Calculations on a neutral vacancy on the Cr sublattice (V_Cr) in MgCrGaS4 (Imma, No. 74) (relative to the pure elements, supercell of 28 atoms) with HSE06 (remark: doubtful: it includes the strain energy of another functional's geometry) yield a defect formation energy of 7.49 eV. With PBEsol+DMFT, we obtain for a (100) slab of LaMnRuP2 (I-4m2, No. 119) (4.0-Å-thick slab) a largest lasting moment of a d shell in the paramagnet of 2.420 μB and a largest instantaneous moment of a d shell of 2.842 μB. With HSE06, we obtain for a (0001) slab of ZrTi6Ge4 (R-3m, No. 166) (21.1-Å-thick slab) (remark: doubtful: it includes the strain energy of another functional's geometry) a surface energy of 1.93 J/m2. With EAM (force field), we obtain for WMo6 (I4/mmm, No. 139) a bulk modulus of 276 GPa. With HSEsol, we obtain for a (100) slab of ordered ZnSn0.5Ge0.5As2 (I-4, No. 82) (11.5-Å-thick slab) (remark: doubtful: it includes the strain energy of another functional's geometry) a surface energy of 0.97 J/m2. Calculations on Ir2RhAl8 (Immm) with PBEsol yield an energy of formation of -0.62 eV/atom. Calculations on a (010) slab of K2HOBr (P21/m, No. 11) (8.4-Å-thick slab) with HISS yield an ionization energy of 6.71 eV. Calculations on Y2RhSi2 (P4/mbm, No. 127) with BLYP yield a density of states within about 0.2 eV of the Fermi level of 0.515 states/eV per atom. With rev-vdW-DF2+U, we obtain for SrAgCuGe2 (F222, No. 22) a density of states within about 0.4 eV of the Fermi level of 0.337 states/eV per atom. With PBEsol, we obtain for a (0001) slab of hexagonal gadolinium oxide (17.5-Å-thick slab) a largest spin moment on one atom of 6.778 μB. With HSE06, we obtain for Cu substituting for Al (site 3 of 3) in TiAl2 (Cmmm) (1 in 24) a substitution energy of 0.54 eV. In the lab, SiO2 (amorphous) shows a band gap of 9.1 eV. With DD-RSH-CAM, we obtain for SiO2 (Pmma) a calculated widest gap near the Fermi level of 11.10 eV and a calculated gap between filled and empty levels of 11.10 eV.